Ga4Ir2Ba3 (C2/m, No. 12) | r2SCAN meta-GGA | Im ε_inter at ħω = 3 eV 8.5 | Im ε_inter at ħω = 5 eV 6.2
alpha′-InAg3 (Pm-3m, No. 221) | r2SCAN meta-GGA | Im ε_inter at ħω = 3 eV 5.5 | Im ε_inter at ħω = 5 eV 3.8
hafnium diphosphide (P4/nmm, No. 129) | r2SCAN meta-GGA | Im ε_inter at ħω = 3 eV 15 | Im ε_inter at ħω = 5 eV 16
Bi3Cs2 (Fmmm, No. 69) | r2SCAN+rVV10 | Im ε_inter at ħω = 3 eV 8.1 | Im ε_inter at ħω = 5 eV 4.0
MgZrZn (I4mm) | r2SCAN meta-GGA | Im ε_inter at ħω = 0.5 eV 48 | Im ε_inter at ħω = 0.75 eV 40 | Im ε_inter at ħω = 1 eV 35 | Im ε_inter at ħω = 1.25 eV 31 | Im ε_inter at ħω = 1.5 eV 27 | Im ε_inter at ħω = 2 eV 17
Rh5Ta2Ge (Pbam, No. 55) | r2SCAN meta-GGA | Im ε_inter at ħω = 0.5 eV 31 | Im ε_inter at ħω = 0.75 eV 32 | Im ε_inter at ħω = 1 eV 27 | Im ε_inter at ħω = 1.25 eV 25 | Im ε_inter at ħω = 1.5 eV 24 | Im ε_inter at ħω = 2 eV 23
Sr3Ni4Zn2 (C2/m) | r2SCAN meta-GGA | Im ε_inter at ħω = 0.5 eV 58 | Im ε_inter at ħω = 0.75 eV 33 | Im ε_inter at ħω = 1 eV 26 | Im ε_inter at ħω = 1.25 eV 21 | Im ε_inter at ħω = 1.5 eV 17 | Im ε_inter at ħω = 2 eV 14
MgRh2Al2 (P4/mbm) | r2SCAN meta-GGA | Im ε_inter at ħω = 3 eV 6.3 | Im ε_inter at ħω = 5 eV 8.7
Sc2SiSe (P4/mmm, No. 123) | r2SCAN meta-GGA | Im ε_inter at ħω = 0.5 eV 17 | Im ε_inter at ħω = 0.75 eV 30 | Im ε_inter at ħω = 1 eV 24 | Im ε_inter at ħω = 1.25 eV 15 | Im ε_inter at ħω = 1.5 eV 13 | Im ε_inter at ħω = 2 eV 12
Co2CaSi2 (I4/mmm, No. 139) | r2SCAN meta-GGA | Im ε_inter at ħω = 3 eV 10 | Im ε_inter at ħω = 5 eV 5.9
PtTeCl (P42/mmc, No. 131) | r2SCAN+rVV10 | Im ε_inter at ħω = 3 eV 7.6 | Im ε_inter at ħω = 5 eV 4.8
ScZr2P (Cmcm) | r2SCAN meta-GGA | Im ε_inter at ħω = 0.5 eV 30 | Im ε_inter at ħω = 0.75 eV 23 | Im ε_inter at ħω = 1 eV 29 | Im ε_inter at ħω = 1.25 eV 29 | Im ε_inter at ħω = 1.5 eV 27 | Im ε_inter at ħω = 2 eV 22
Sr2Au4Zn3In (P-4m2) | r2SCAN meta-GGA | Im ε_inter at ħω = 3 eV 4.7 | Im ε_inter at ħω = 5 eV 5.3
GaCu2Sr (R-3m, No. 166) | r2SCAN meta-GGA | Im ε_inter at ħω = 0.5 eV 19 | Im ε_inter at ħω = 0.75 eV 13 | Im ε_inter at ħω = 1 eV 15 | Im ε_inter at ħω = 1.25 eV 17 | Im ε_inter at ħω = 1.5 eV 15 | Im ε_inter at ħω = 2 eV 5.4
RuNiMo (P21/m, No. 11) | r2SCAN meta-GGA | Im ε_inter at ħω = 3 eV 31 | Im ε_inter at ħω = 5 eV 11
GaPd8As2 (Immm, No. 71) | r2SCAN meta-GGA | Im ε_inter at ħω = 0.5 eV 44 | Im ε_inter at ħω = 0.75 eV 41 | Im ε_inter at ħω = 1 eV 40 | Im ε_inter at ħω = 1.25 eV 35 | Im ε_inter at ħω = 1.5 eV 30 | Im ε_inter at ħω = 2 eV 23